First-principles data

We ran Meep, on r2SCAN on tetragonal O6OsSr2Zn in I4/m and found that its extinction ratio of the wire grid at 193 nm is 28.3 dB and its wire grid polarizer transmission (193 nm) is 31 %.